Relaxed structures from a DFT study of Lu in place of Hf at the 180° domain wall on (010) in polar orthorhombic (Pca21) Hf0.5Zr0.5O2

They can include metastable forms and reference structures, such as a clean host or a free molecule. Learned potentials proposed many of the starting structures, and made any amorphous part.

The defect with the wall at one place (Hf27LuO112Zr28, charge -1), relaxed in r2SCAN+rVV10:
168
Lattice="5.0629 5.2509 0 -5.0629 5.2509 0 0.001 0.0001 35.2089" pbc="T T T"
O -1.288 1.374 0.238
O -3.836 6.499 0.241
O 1.227 6.499 0.24
O -1.288 6.625 0.238
Hf 0.01 2.801 1.155
Zr -2.523 5.072 1.16
Zr 2.54 5.072 1.16
Hf 0.01 8.052 1.155
O 1.89 3.268 2.119
O -0.631 4.555 2.147
O 1.89 8.519 2.119
O -0.632 9.806 2.147
O -0.613 1.93 2.891
O -3.158 5.895 2.915
O 1.905 5.895 2.915
O -0.614 7.181 2.891
Hf 0.038 0.169 3.86
Hf 0.038 5.42 3.86
Zr -2.494 7.702 3.853
Zr 2.569 7.701 3.853
O -1.221 3.857 4.82
O -3.767 4.009 4.817
O 1.296 4.009 4.817
O -1.221 9.108 4.82
O 1.298 1.384 5.239
O -1.219 6.482 5.237
O 3.844 6.483 5.237
O 1.298 6.635 5.239
Hf 0.039 2.795 6.189
Zr -2.492 5.076 6.196
Zr 2.571 5.076 6.196
Hf 0.039 8.046 6.189
O 1.909 3.27 7.141
O 1.909 8.521 7.141
O -0.61 4.556 7.166
O -0.61 9.807 7.165
O -0.623 1.931 7.91
O -3.163 5.893 7.938
O 1.9 5.893 7.938
O -0.622 7.182 7.91
Hf 0.02 0.176 8.894
Hf 0.02 5.427 8.894
Zr -2.513 7.699 8.889
Zr 2.55 7.699 8.889
O 1.24 3.876 9.816
O -1.275 3.999 9.819
O 3.788 3.999 9.818
O 1.24 9.127 9.816
O 1.271 1.37 10.263
O -1.244 6.505 10.266
O 3.818 6.505 10.266
O 1.271 6.621 10.263
Hf -0.021 2.802 11.207
Zr -2.55 5.073 11.214
Zr 2.513 5.073 11.213
Hf -0.021 8.053 11.206
O -1.899 3.268 12.146
O -1.899 8.519 12.145
O 0.624 4.558 12.174
O 0.623 9.81 12.173
O 0.619 1.928 12.915
O -1.899 5.902 12.939
O 3.165 5.901 12.939
O 0.62 7.178 12.914
Hf -0.033 0.169 13.912
Hf -0.033 5.421 13.911
Zr -2.565 7.707 13.906
Zr 2.499 7.706 13.906
O -1.298 4.019 14.85
O 3.764 4.019 14.849
O 1.218 9.104 14.849
O 1.218 3.854 14.854
O -1.284 1.392 15.264
O -3.829 6.481 15.257
O 1.233 6.478 15.258
O -1.284 6.644 15.261
Hf -0.028 2.796 16.245
Hf -0.028 8.045 16.246
Zr -2.561 5.084 16.253
Zr 2.503 5.082 16.257
O -1.872 3.287 17.19
O 0.65 4.542 17.225
O -1.871 8.537 17.192
O 0.642 9.801 17.207
O 0.664 1.91 17.917
O -1.851 5.921 17.944
O 0.67 7.156 17.915
O 3.209 5.915 17.951
Hf -0.008 0.166 18.948
Zr -2.545 7.712 18.946
Zr 2.526 7.71 18.943
Hf -0.015 5.425 18.953
O 1.243 9.105 19.836
O 1.239 3.86 19.889
O -1.28 4.021 19.881
O 3.786 4.018 19.885
O -1.262 1.39 20.302
O -3.808 6.486 20.274
O 1.249 6.498 20.295
O -1.269 6.65 20.288
Hf -0.008 2.8 21.287
Zr -2.548 5.077 21.292
Zr 2.512 5.087 21.293
Hf -0.008 8.064 21.276
O -1.839 3.292 22.248
O -4.351 4.528 22.17
O 0.636 4.583 22.235
O -1.835 8.569 22.255
O 0.721 1.978 22.944
O -1.863 5.918 23.009
O 3.087 5.944 22.998
O 0.616 7.203 23.004
Lu -0.026 0.155 23.97
Hf -0.015 5.425 23.975
Zr -2.547 7.707 23.988
Zr 2.505 7.71 23.984
O 1.224 3.88 24.937
O -1.276 4.02 24.95
O 3.745 3.962 25.004
O 1.264 9.065 25.016
O -1.321 1.42 25.398
O -3.794 6.55 25.424
O 1.221 6.47 25.359
O -1.271 6.617 25.364
Hf -0.02 2.793 26.303
Zr -2.563 5.086 26.311
Zr 2.51 5.083 26.309
Hf -0.032 8.038 26.314
O -1.855 3.309 27.327
O 0.661 4.536 27.333
O -1.863 8.545 27.338
O 0.645 9.793 27.339
O 0.643 7.165 28.041
O 0.62 1.928 28.06
O -1.883 5.914 28.067
O 3.175 5.91 28.071
Hf -0.046 0.17 29.013
Hf -0.042 5.417 29.007
Zr -2.58 7.706 29.009
Zr 2.495 7.707 28.999
O 1.22 3.856 30.006
O -1.294 4.019 30.006
O 3.767 4.019 30.008
O 1.222 9.104 30.002
O -1.315 1.394 30.416
O -3.862 6.475 30.418
O 1.2 6.476 30.41
O -1.313 6.643 30.412
Hf -0.046 2.794 31.348
Hf -0.045 8.044 31.345
Zr -2.578 5.08 31.352
Zr 2.483 5.083 31.352
O -1.909 3.276 32.327
O 3.153 3.275 32.326
O 0.609 4.549 32.352
O 0.61 9.799 32.351
O 0.61 1.933 33.093
O -1.911 5.892 33.119
O 3.152 5.891 33.12
O 0.612 7.183 33.09
Zr -2.562 7.697 34.044
Zr 2.501 7.697 34.045
Hf -0.032 0.175 34.052
Hf -0.033 5.427 34.052
O -1.256 3.88 34.999
O -3.804 3.993 35.002
O 1.259 3.994 35.002
O -1.256 9.131 34.999

The defect with the wall at one place (Hf27LuO112Zr28, charge -1), relaxed in r2SCAN+rVV10:
168
Lattice="5.0629 5.2509 0 -5.0629 5.2509 0 0.001 0.0001 35.2089" pbc="T T T"
O -1.208 1.371 0.212
O -3.756 6.506 0.215
O 1.307 6.506 0.215
O -1.208 6.622 0.212
Hf 0.084 2.803 1.156
Zr -2.449 5.074 1.163
Zr 2.614 5.074 1.163
Hf 0.084 8.054 1.156
O -3.101 3.268 2.094
O 1.962 3.268 2.095
O -0.561 4.559 2.123
O -0.56 9.81 2.123
O -0.555 1.928 2.864
O -3.101 5.901 2.889
O 1.962 5.902 2.888
O -0.557 7.178 2.863
Hf 0.097 0.169 3.861
Hf 0.097 5.421 3.86
Zr -2.435 7.706 3.856
Zr 2.628 7.707 3.855
O -1.155 3.854 4.804
O -3.7 4.018 4.799
O 1.361 4.019 4.799
O -1.155 9.103 4.798
O -1.17 1.229 5.207
O -1.17 6.478 5.207
O -3.716 6.643 5.213
O 1.347 6.644 5.21
Hf 0.091 2.795 6.195
Zr -2.439 5.081 6.206
Zr 2.624 5.083 6.203
Hf 0.091 8.044 6.195
O -3.13 3.284 7.141
O 1.935 3.286 7.14
O -0.587 4.541 7.174
O -0.579 9.8 7.156
O -0.601 1.909 7.867
O -3.146 5.913 7.901
O 1.914 5.919 7.893
O -0.607 7.155 7.865
Hf 0.071 0.163 8.898
Hf 0.078 5.423 8.903
Zr -2.464 7.708 8.892
Zr 2.607 7.71 8.895
O -1.176 3.857 9.838
O -3.724 4.016 9.834
O 1.342 4.019 9.831
O -1.181 9.103 9.785
O -1.187 6.495 10.244
O 3.87 6.483 10.223
O 1.331 6.647 10.238
O 1.325 1.388 10.252
Hf 0.07 2.798 11.237
Zr -2.45 5.085 11.243
Zr 2.61 5.074 11.242
Hf 0.07 8.061 11.226
O -0.651 9.777 12.12
O -3.167 3.317 12.204
O 1.901 3.29 12.197
O -0.575 4.58 12.184
O -0.661 1.974 12.893
O -3.026 5.942 12.947
O 1.923 5.917 12.957
O -0.556 7.201 12.953
Lu 0.085 0.152 13.921
Hf 0.076 5.422 13.925
Zr -2.445 7.707 13.934
Zr 2.607 7.705 13.937
O -1.163 3.878 14.886
O 1.337 4.018 14.899
O -3.684 3.96 14.953
O -1.203 9.063 14.966
O -1.16 6.468 15.308
O 1.331 6.614 15.314
O -3.681 6.668 15.348
O -1.208 1.297 15.374
Hf 0.081 2.791 16.253
Zr -2.449 5.08 16.259
Zr 2.624 5.084 16.261
Hf 0.093 8.036 16.263
O -3.138 3.291 17.287
O 1.917 3.307 17.276
O -0.599 4.534 17.282
O -0.583 9.792 17.288
O -0.558 1.927 18.01
O -3.113 5.907 18.021
O 1.945 5.912 18.016
O -0.582 7.164 17.99
Zr -2.433 7.706 18.949
Hf 0.108 0.168 18.962
Hf 0.103 5.415 18.956
Zr 2.641 7.704 18.959
O -1.158 3.855 19.955
O -3.705 4.018 19.958
O 1.355 4.018 19.955
O -1.16 9.102 19.951
O -1.14 1.223 20.367
O -1.139 6.475 20.359
O -3.686 6.644 20.365
O 1.374 6.641 20.361
Hf 0.108 2.793 21.298
Zr -2.422 5.082 21.302
Zr 2.639 5.079 21.302
Hf 0.107 8.043 21.294
O -3.09 3.274 22.275
O 1.972 3.275 22.276
O -0.547 4.549 22.301
O -0.548 9.799 22.3
O -0.548 1.932 23.042
O -0.55 7.182 23.04
O -3.09 5.89 23.069
O 1.973 5.891 23.069
Hf 0.094 0.175 24.001
Hf 0.095 5.427 24.002
Zr -2.439 7.697 23.995
Zr 2.624 7.697 23.994
O 1.318 3.879 24.949
O 1.318 9.13 24.949
O -1.197 3.994 24.952
O -1.197 9.244 24.952
O -1.167 1.248 25.399
O -1.166 6.499 25.399
O -3.714 6.624 25.396
O 1.349 6.625 25.396
Hf 0.051 2.8 26.313
Zr -2.478 5.072 26.318
Zr 2.585 5.072 26.318
Hf 0.052 8.052 26.314
O -1.829 3.268 27.277
O -4.369 4.554 27.305
O 0.693 4.554 27.305
O -1.828 8.519 27.277
O 0.676 1.93 28.049
O 0.676 7.181 28.049
O -1.843 5.895 28.073
O 3.22 5.895 28.073
Hf 0.025 0.17 29.018
Hf 0.025 5.421 29.018
Zr -2.507 7.702 29.011
Zr 2.556 7.701 29.011
O 1.284 3.857 29.978
O -1.233 4.009 29.976
O 3.83 4.009 29.976
O 1.284 9.108 29.978
O -1.235 1.384 30.397
O -3.781 6.483 30.395
O 1.282 6.482 30.395
O -1.235 6.635 30.398
Hf 0.024 2.796 31.348
Hf 0.024 8.046 31.348
Zr -2.507 5.077 31.354
Zr 2.556 5.077 31.355
O -1.845 3.271 32.3
O -4.39 4.556 32.324
O 0.673 4.556 32.324
O -1.845 8.522 32.299
O 0.686 1.931 33.068
O -1.836 5.894 33.096
O 3.227 5.894 33.096
O 0.686 7.182 33.068
Zr -2.486 7.699 34.048
Zr 2.577 7.699 34.048
Hf 0.044 0.177 34.053
Hf 0.044 5.428 34.053
O -1.177 3.877 34.974
O -3.724 4 34.977
O 1.339 4 34.977
O -1.177 9.128 34.974

The defect with the wall at one place (Hf27LuO112Zr28, charge -1), relaxed in r2SCAN+rVV10:
168
Lattice="5.0629 5.2509 0 -5.0629 5.2509 0 0.001 0.0001 35.2089" pbc="T T T"
O -1.277 1.372 0.228
O -3.825 6.502 0.23
O 1.238 6.502 0.23
O -1.277 6.623 0.227
Hf 0.019 2.802 1.157
Zr -2.515 5.072 1.163
Zr 2.548 5.072 1.163
Hf 0.019 8.053 1.157
O 1.9 3.267 2.108
O -0.622 4.558 2.136
O 1.901 8.518 2.107
O -0.621 9.809 2.136
O -0.61 1.929 2.88
O -3.154 5.897 2.905
O 1.909 5.897 2.905
O -0.61 7.18 2.88
Hf 0.042 0.17 3.862
Hf 0.042 5.421 3.862
Zr -2.49 7.703 3.856
Zr 2.573 7.703 3.856
O -1.212 3.857 4.809
O -3.759 4.011 4.806
O 1.304 4.011 4.806
O -1.212 9.108 4.809
O 1.298 1.384 5.229
O -1.218 6.484 5.226
O 3.845 6.484 5.226
O 1.298 6.635 5.228
Hf 0.044 2.797 6.191
Zr -2.487 5.076 6.199
Zr 2.576 5.076 6.199
Hf 0.045 8.048 6.191
O -3.148 3.269 7.129
O 1.914 3.269 7.13
O -0.604 4.559 7.155
O -0.604 9.81 7.155
O -0.622 1.929 7.9
O -3.163 5.896 7.927
O 1.899 5.896 7.927
O -0.622 7.181 7.899
Hf 0.021 0.176 8.897
Hf 0.021 5.428 8.896
Zr -2.512 7.701 8.892
Zr 2.552 7.699 8.892
O 1.24 3.876 9.807
O -1.276 4.002 9.807
O 3.787 4.001 9.807
O 1.24 9.125 9.802
O 1.271 1.37 10.252
O -1.245 6.508 10.255
O 3.818 6.507 10.258
O 1.271 6.619 10.253
Hf -0.019 2.804 11.209
Zr -2.55 5.074 11.215
Zr 2.514 5.072 11.219
Hf -0.018 8.054 11.209
O -1.899 3.265 12.131
O -1.898 8.515 12.133
O 0.625 4.56 12.168
O 0.618 9.818 12.15
O 0.625 1.928 12.906
O -1.887 5.901 12.93
O 3.172 5.895 12.937
O 0.631 7.173 12.903
Hf -0.016 0.167 13.913
Hf -0.023 5.426 13.918
Zr -2.552 7.705 13.91
Zr 2.519 7.703 13.907
O 1.236 3.864 14.846
O -1.282 4.009 14.838
O 3.783 4.006 14.841
O 1.241 9.109 14.792
O -3.81 6.487 15.241
O -1.265 1.381 15.269
O 1.246 6.499 15.262
O -1.272 6.641 15.257
Hf -0.009 2.797 16.248
Hf -0.01 8.06 16.237
Zr -2.55 5.07 16.252
Zr 2.51 5.082 16.254
O -4.354 4.525 17.129
O -1.843 3.287 17.207
O 0.632 4.58 17.194
O -1.839 8.565 17.213
O 0.718 1.975 17.906
O -1.867 5.913 17.971
O 3.082 5.938 17.961
O 0.612 7.201 17.966
Lu -0.025 0.151 18.931
Hf -0.016 5.421 18.936
Zr -2.548 7.703 18.948
Zr 2.505 7.705 18.946
O 1.224 3.877 19.897
O -1.276 4.016 19.91
O 3.745 3.958 19.965
O 1.264 9.062 19.977
O 1.221 6.466 20.32
O -1.27 6.613 20.325
O -1.321 1.416 20.36
O -3.794 6.546 20.385
Hf -0.019 2.79 21.264
Zr -2.562 5.083 21.272
Zr 2.511 5.079 21.27
Hf -0.031 8.034 21.274
O -1.85 3.308 22.29
O 0.665 4.53 22.296
O -1.858 8.543 22.301
O 0.649 9.788 22.302
O 0.623 1.924 23.018
O -1.88 5.912 23.026
O 3.178 5.908 23.03
O 0.647 7.161 22.999
Hf -0.046 0.166 23.973
Hf -0.042 5.414 23.967
Zr -2.58 7.705 23.969
Zr 2.494 7.707 23.96
O 1.22 3.849 24.974
O -1.293 4.023 24.974
O 3.768 4.023 24.977
O 1.222 9.097 24.97
O -1.315 1.4 25.373
O -3.862 6.466 25.375
O 1.201 6.467 25.367
O -1.313 6.649 25.369
Hf -0.042 2.788 26.313
Zr -2.573 5.082 26.317
Zr 2.488 5.085 26.318
Hf -0.041 8.039 26.31
O -1.876 3.292 27.313
O 0.644 4.529 27.34
O -1.877 8.542 27.313
O 0.645 9.778 27.339
O 0.633 1.912 28.035
O 0.635 7.162 28.032
O -1.887 5.91 28.06
O 3.177 5.91 28.061
Hf -0.046 0.164 29.015
Hf -0.046 5.416 29.015
Zr -2.578 7.705 29.006
Zr 2.485 7.705 29.008
O 1.215 3.85 29.997
O -1.302 4.017 29.995
O 3.761 4.016 29.995
O 1.215 9.1 29.997
O -1.312 1.391 30.404
O -3.859 6.475 30.402
O 1.203 6.476 30.402
O -1.313 6.642 30.404
Hf -0.048 2.792 31.35
Zr -2.58 5.079 31.356
Zr 2.483 5.079 31.356
Hf -0.048 8.044 31.351
O -1.911 3.273 32.316
O 3.152 3.274 32.316
O 0.607 4.551 32.341
O 0.607 9.802 32.341
O 0.618 1.931 33.081
O -1.904 5.893 33.109
O 3.159 5.892 33.109
O 0.618 7.181 33.081
Zr -2.555 7.697 34.049
Zr 2.508 7.697 34.049
Hf -0.025 0.176 34.055
Hf -0.025 5.427 34.055
O -1.246 3.878 34.989
O -3.793 3.996 34.992
O 1.269 3.996 34.992
O -1.246 9.129 34.989

The defect with the wall at one place (Hf27LuO112Zr28, charge -1), relaxed in r2SCAN+rVV10:
168
Lattice="5.0629 5.2509 0 -5.0629 5.2509 0 0.001 0.0001 35.2089" pbc="T T T"
O -1.273 1.372 0.227
O -3.821 6.502 0.23
O 1.242 6.502 0.23
O -1.273 6.623 0.227
Hf 0.023 2.801 1.157
Zr -2.51 5.072 1.163
Zr 2.553 5.072 1.163
Hf 0.024 8.052 1.157
O 1.903 3.268 2.11
O -0.619 4.556 2.138
O 1.903 8.519 2.11
O -0.619 9.806 2.138
O -0.604 1.927 2.878
O -3.148 5.899 2.903
O 1.915 5.899 2.903
O -0.604 7.178 2.878
Hf 0.052 0.168 3.862
Hf 0.052 5.419 3.862
Zr -2.479 7.704 3.856
Zr 2.584 7.704 3.855
O -1.201 3.851 4.816
O -3.748 4.016 4.814
O 1.315 4.016 4.814
O -1.201 9.103 4.816
O 1.309 1.391 5.224
O -1.208 6.477 5.222
O 3.855 6.477 5.222
O 1.309 6.642 5.224
Hf 0.052 2.792 6.196
Zr -2.479 5.08 6.204
Zr 2.584 5.08 6.204
Hf 0.053 8.043 6.196
O -3.165 3.284 7.155
O 1.897 3.285 7.156
O -0.623 4.54 7.181
O -0.623 9.791 7.182
O -0.631 1.908 7.882
O -3.173 5.917 7.907
O 1.89 5.916 7.908
O -0.629 7.159 7.882
Hf 0.05 0.166 8.899
Hf 0.051 5.415 8.899
Zr -2.48 7.708 8.894
Zr 2.583 7.708 8.895
O -1.193 3.849 9.84
O -3.743 4.019 9.835
O 1.322 4.02 9.839
O -1.196 9.1 9.842
O 1.307 1.389 10.248
O -1.208 6.48 10.248
O 3.854 6.48 10.249
O 1.308 6.637 10.25
Hf 0.059 2.796 11.234
Zr -2.473 5.076 11.241
Zr 2.59 5.076 11.244
Hf 0.06 8.047 11.233
O -3.128 3.26 12.146
O 1.924 3.27 12.161
O -0.594 4.558 12.19
O -0.593 9.808 12.188
O -0.617 1.923 12.928
O -3.16 5.901 12.947
O -0.617 7.174 12.925
O 1.902 5.895 12.961
Hf 0.032 0.173 13.941
Hf 0.024 5.428 13.943
Zr -2.503 7.7 13.933
Zr 2.562 7.698 13.927
O 1.25 3.879 14.842
O -1.269 3.997 14.84
O 3.797 3.995 14.841
O 1.256 9.12 14.785
O 1.279 1.373 15.273
O -1.244 6.51 15.287
O 3.825 6.507 15.302
O 1.275 6.628 15.293
Hf -0.01 8.069 16.239
Hf -0.007 2.803 16.252
Zr -2.543 5.059 16.256
Zr 2.51 5.075 16.259
O 0.673 9.803 17.103
O -1.88 3.268 17.189
O 0.598 4.6 17.176
O -1.875 8.545 17.194
O 0.675 2.001 17.939
O -1.906 5.897 17.995
O 3.04 5.918 17.988
O 0.575 7.222 17.99
Lu -0.034 0.155 18.934
Hf -0.026 5.427 18.939
Zr -2.56 7.701 18.954
Zr 2.495 7.701 18.953
O 1.218 3.886 19.897
O -1.282 4.011 19.907
O 3.738 3.953 19.96
O 1.259 9.068 19.975
O 1.215 6.472 20.327
O -1.276 6.609 20.332
O -1.326 1.412 20.366
O -3.799 6.55 20.392
Hf -0.024 2.792 21.265
Zr -2.567 5.083 21.272
Zr 2.506 5.08 21.27
Hf -0.037 8.036 21.275
O -1.858 3.308 22.288
O 0.658 4.533 22.295
O -1.866 8.544 22.299
O 0.641 9.791 22.301
O 0.615 1.928 23.021
O -1.888 5.912 23.028
O 3.17 5.908 23.033
O 0.639 7.165 23.002
Hf -0.051 0.169 23.973
Hf -0.047 5.416 23.968
Zr -2.585 7.706 23.97
Zr 2.49 7.707 23.961
O 1.217 3.851 24.974
O -1.297 4.023 24.974
O 3.764 4.023 24.977
O 1.219 9.099 24.969
O -1.319 1.401 25.374
O -3.865 6.468 25.376
O 1.198 6.469 25.368
O -1.316 6.65 25.37
Hf -0.044 2.789 26.313
Zr -2.576 5.083 26.317
Zr 2.485 5.086 26.318
Hf -0.043 8.04 26.31
O -1.878 3.293 27.313
O 0.642 4.529 27.34
O -1.879 8.543 27.312
O 0.643 9.779 27.339
O 0.631 1.913 28.035
O 0.633 7.163 28.033
O -1.888 5.911 28.06
O 3.175 5.911 28.061
Hf -0.046 0.165 29.015
Hf -0.047 5.417 29.016
Zr -2.578 7.706 29.006
Zr 2.485 7.705 29.007
O 1.215 3.851 29.997
O -1.301 4.017 29.995
O 3.762 4.017 29.995
O 1.215 9.101 29.997
O -1.312 1.391 30.404
O -3.859 6.475 30.402
O 1.204 6.476 30.402
O -1.312 6.643 30.404
Hf -0.047 2.793 31.351
Zr -2.578 5.079 31.356
Zr 2.484 5.079 31.356
Hf -0.047 8.044 31.351
O -1.909 3.274 32.316
O 3.154 3.274 32.316
O 0.61 4.551 32.341
O 0.61 9.802 32.341
O 0.621 1.931 33.081
O -1.901 5.893 33.109
O 3.162 5.893 33.109
O 0.621 7.182 33.081
Zr -2.551 7.697 34.049
Zr 2.512 7.697 34.049
Hf -0.021 0.176 34.055
Hf -0.021 5.427 34.055
O -1.242 3.877 34.989
O -3.789 3.996 34.992
O 1.274 3.996 34.992
O -1.242 9.128 34.989

The defect with the wall at one place (Hf27LuO112Zr28, charge -1), relaxed in r2SCAN+rVV10:
168
Lattice="5.0629 5.2509 0 -5.0629 5.2509 0 0.001 0.0001 35.2089" pbc="T T T"
O -1.219 1.372 0.223
O -3.767 6.502 0.226
O 1.296 6.502 0.226
O -1.219 6.623 0.223
Hf 0.076 2.801 1.153
Zr -2.457 5.073 1.159
Zr 2.606 5.073 1.158
Hf 0.076 8.052 1.153
O -3.108 3.268 2.106
O 1.955 3.268 2.106
O -0.567 4.556 2.134
O -0.567 9.807 2.134
O -0.553 1.928 2.874
O -3.097 5.899 2.898
O 1.966 5.899 2.898
O -0.553 7.179 2.874
Hf 0.102 0.169 3.857
Hf 0.102 5.419 3.857
Zr -2.429 7.705 3.851
Zr 2.634 7.705 3.851
O -1.152 3.852 4.812
O -3.699 4.017 4.809
O 1.364 4.017 4.81
O -1.152 9.103 4.811
O -1.159 1.226 5.217
O -1.159 6.476 5.217
O -3.705 6.643 5.22
O 1.358 6.644 5.219
Hf 0.1 2.792 6.191
Zr -2.431 5.081 6.199
Zr 2.632 5.081 6.199
Hf 0.1 8.043 6.191
O -3.122 3.287 7.152
O 1.941 3.288 7.153
O -0.58 4.538 7.179
O -0.578 9.79 7.178
O -0.584 1.908 7.875
O -3.128 5.918 7.901
O 1.935 5.919 7.901
O -0.586 7.158 7.874
Hf 0.098 0.164 8.894
Hf 0.098 5.416 8.894
Zr -2.433 7.709 8.889
Zr 2.631 7.711 8.889
O -1.148 3.846 9.845
O -3.694 4.025 9.839
O 1.368 4.026 9.84
O -1.148 9.096 9.839
O -1.163 1.224 10.238
O -1.163 6.473 10.239
O -3.709 6.647 10.243
O 1.354 6.648 10.24
Hf 0.101 2.794 11.232
Zr -2.43 5.082 11.243
Zr 2.634 5.083 11.24
Hf 0.1 8.044 11.232
O -3.12 3.284 12.178
O 1.946 3.285 12.176
O -0.578 4.541 12.212
O -0.569 9.8 12.193
O -0.592 1.907 12.903
O -3.137 5.914 12.936
O 1.923 5.921 12.929
O -0.599 7.153 12.9
Hf 0.082 0.163 13.935
Hf 0.088 5.424 13.94
Zr -2.453 7.706 13.929
Zr 2.619 7.71 13.932
O -1.169 9.105 14.815
O -1.164 3.861 14.872
O -3.71 4.011 14.866
O 1.355 4.015 14.86
O -1.178 1.241 15.263
O -1.173 6.5 15.283
O -3.724 6.631 15.292
O 1.346 6.641 15.277
Hf 0.09 2.801 16.27
Zr -2.431 5.08 16.278
Zr 2.63 5.068 16.27
Hf 0.089 8.064 16.261
O -0.605 9.798 17.131
O -3.128 3.303 17.224
O 1.949 3.272 17.205
O -0.532 4.595 17.2
O -0.617 1.995 17.949
O -2.981 5.926 18.005
O 1.955 5.897 18.005
O -0.522 7.219 18.005
Lu 0.107 0.155 18.951
Hf 0.075 5.433 18.96
Zr -2.439 7.711 18.971
Zr 2.615 7.678 18.969
O 1.301 3.894 19.891
O -1.198 4.002 19.904
O 1.357 9.072 19.975
O -1.227 9.198 19.955
O -1.209 1.298 20.405
O -1.168 6.497 20.359
O 1.324 6.584 20.35
O -3.681 6.66 20.396
Hf 0.048 2.798 21.265
Zr -2.487 5.073 21.273
Zr 2.587 5.073 21.275
Hf 0.048 8.042 21.275
O -1.81 3.293 22.274
O 0.706 4.548 22.281
O -4.371 4.555 22.284
O -1.814 8.531 22.283
O 0.663 1.936 23.031
O -1.842 5.9 23.046
O 0.683 7.179 23.022
O 3.211 5.894 23.056
Hf 0.012 0.17 23.974
Hf 0.016 5.419 23.97
Zr -2.52 7.701 23.969
Zr 2.552 7.703 23.965
O 1.281 3.855 24.968
O -1.232 4.017 24.969
O 3.829 4.016 24.971
O 1.283 9.104 24.964
O -1.251 1.396 25.378
O -3.8 6.472 25.376
O 1.264 6.473 25.373
O -1.251 6.645 25.374
Hf 0.021 2.791 26.31
Zr -2.512 5.082 26.314
Zr 2.55 5.084 26.315
Hf 0.021 8.041 26.308
O -1.818 3.291 27.309
O -4.361 4.53 27.335
O 0.702 4.531 27.336
O -1.819 8.542 27.309
O 0.689 1.914 28.034
O 0.69 7.165 28.033
O -1.83 5.909 28.059
O 3.232 5.909 28.06
Hf 0.013 0.166 29.012
Hf 0.013 5.417 29.013
Zr -2.519 7.705 29.004
Zr 2.544 7.705 29.004
O 1.274 3.851 29.994
O -1.243 4.016 29.991
O 3.82 4.016 29.991
O 1.274 9.102 29.994
O -1.254 1.391 30.401
O -3.8 6.476 30.399
O 1.262 6.476 30.399
O -1.254 6.642 30.401
Hf 0.011 2.793 31.346
Hf 0.011 8.044 31.347
Zr -2.521 5.079 31.352
Zr 2.542 5.079 31.352
O -1.853 3.274 32.312
O 0.666 4.552 32.337
O -1.853 8.525 32.312
O 0.666 9.803 32.337
O 0.676 1.931 33.077
O -1.846 5.893 33.105
O 3.216 5.893 33.105
O 0.676 7.182 33.077
Zr -2.497 7.698 34.044
Zr 2.566 7.698 34.044
Hf 0.033 0.176 34.051
Hf 0.033 5.427 34.051
O -1.188 3.878 34.985
O -3.736 3.996 34.988
O 1.327 3.996 34.988
O -1.188 9.129 34.985
